Simulation summary

* Li3DyS3 (space group R-3): DFT-r2SCAN calculated density 3.44 g/cm³, signed distance to the hull of all other phases (positive above) 21 meV/atom
* NiSiTe (space group P21/c): DFT-r2SCAN calculated density 6.59 g/cm³, signed distance to the hull of all other phases (positive above) 146 meV/atom, cohesive energy per atom 4.04 eV per atom, DOS(E_F) 0.10 per eV per atom
* Pr8Mn7O24 (space group P-1): r²SCAN+U calculated density 6.76 g/cm³, signed distance to the hull of all other phases (positive above) -15 meV/atom, DOS(E_F) 0.07 per eV per atom
* FeGeVO5 (space group C2/c): r²SCAN+U calculated density 4.51 g/cm³, signed distance to the hull of all other phases (positive above) 48 meV/atom
* KBaFe2O6 (space group P4/mmm): DFT-r2SCAN calculated density 5.51 g/cm³, cohesive energy per atom 4.67 eV per atom, DOS(E_F) 0.306 per eV per atom
* LiNbN2 (space group R-3m): DFT-r2SCAN calculated density 5.10 g/cm³, signed distance to the hull of all other phases (positive above) 42 meV/atom, cohesive energy per atom 5.50 eV per atom
* Li2CrMoS4 (space group P2/c): DFT-r2SCAN calculated density 3.77 g/cm³, signed distance to the hull of all other phases (positive above) 50 meV/atom, cohesive energy per atom 4.18 eV per atom
* Rb3CuCoO5 (space group P1): DFT-r2SCAN calculated density 3.83 g/cm³, signed distance to the hull of all other phases (positive above) 38 meV/atom, cohesive energy per atom 3.81 eV per atom
* K2Cu3SiF12 (space group Pn-3m): r²SCAN+rVV10 calculated density 3.71 g/cm³, signed distance to the hull of all other phases (positive above) 64 meV/atom
* α-lithium metaborate: DFT-r2SCAN calculated density 2.24 g/cm³, signed distance to the hull of all other phases (positive above) 16 meV/atom, cohesive energy per atom 5.91 eV per atom; vs expt.: density = 2.18 g/cm³
* LiSr2TlGe2 (space group Pmc21): DFT-PBE calculated density 5.56 g/cm³, signed distance to the hull of all other phases (positive above) 41 meV/atom, cohesive energy per atom 2.84 eV per atom, DOS(E_F) 0.21 per eV per atom
* TlAgSe (space group P63/mmc): DFT-r2SCAN calculated density 8.18 g/cm³, signed distance to the hull of all other phases (positive above) 5 meV/atom, cohesive energy per atom 2.80 eV per atom, DOS(E_F) 0.00 per eV per atom; vs expt.: TlAgSe (TiNiSi type, Pnma): density = 8.93 g/cm³ (X-ray diffraction)
* monazite-type CaSO4 (space group P21/c): DFT-r2SCAN calculated density 3.17 g/cm³, signed distance to the hull of all other phases (positive above) 14 meV/atom, cohesive energy per atom 5.11 eV per atom; vs expt.: CaSO4 (Cmcm): cohesive energy = 4.9883 eV per atom (298.15 K, enthalpy of atomisation at 298 K); CaSO4 (anhydrite, Cmcm): density = 2.98 g/cm³
* AgZr3Se6 (space group P31m), spin-paired calculation: r²SCAN+rVV10 calculated density 5.41 g/cm³, cohesive energy per atom 5.05 eV per atom, DOS(E_F) 0.399 per eV per atom
* Rb2AgTaS4 (space group Fddd): r²SCAN+rVV10 calculated density 4.21 g/cm³, signed distance to the hull of all other phases (positive above) -10 meV/atom, cohesive energy per atom 4.39 eV per atom
* Fe2SiO4F (space group C2/c): r²SCAN+U calculated density 3.92 g/cm³, signed distance to the hull of all other phases (positive above) 56 meV/atom
* Hf5Ni4Rh2As6 (space group P1): DFT-r2SCAN calculated density 9.83 g/cm³, signed distance to the hull of all other phases (positive above) 42 meV/atom, cohesive energy per atom 5.46 eV per atom
* LiBeP (space group P4/nmm): r²SCAN+rVV10 calculated density 2.01 g/cm³, signed distance to the hull of all other phases (positive above) -127 meV/atom, cohesive energy per atom 3.68 eV per atom; vs expt.: density = 1.98 g/cm³ (anti-PbFCl type)
* Pd2Sb (space group Pnma): DFT-r2SCAN calculated density 10.53 g/cm³, signed distance to the hull of all other phases (positive above) 24 meV/atom, cohesive energy per atom 4.00 eV per atom, DOS(E_F) 0.45 per eV per atom; vs expt.: Pd2Sb (naldrettite, Cmc21): density = 10.694 g/cm³ (calculated from X-ray cell)
* Hf2Zr2Ag5 (space group I4/mmm), spin-paired calculation: DFT-r2SCAN calculated density 10.09 g/cm³, cohesive energy per atom 4.34 eV per atom, DOS(E_F) 0.37 per eV per atom
* GdMnBr (space group P-3m1): DFT-PBE calculated density 6.07 g/cm³, signed distance to the hull of all other phases (positive above) 7 meV/atom, cohesive energy per atom 3.87 eV per atom, DOS(E_F) 0.42 per eV per atom
* SrAlSnH (space group P63mc): DFT-r2SCAN calculated density 4.22 g/cm³, signed distance to the hull of all other phases (positive above) 90 meV/atom, cohesive energy per atom 3.20 eV per atom
* NbNi2Be3 (space group P6/mmm): DFT-r2SCAN calculated density 6.27 g/cm³, signed distance to the hull of all other phases (positive above) 37 meV/atom, cohesive energy per atom 4.90 eV per atom, DOS(E_F) 0.38 per eV per atom
* Ca2(CN2)F2 (space group P-3m1): DFT-r2SCAN calculated density 2.66 g/cm³, signed distance to the hull of all other phases (positive above) 11 meV/atom, cohesive energy per atom 5.70 eV per atom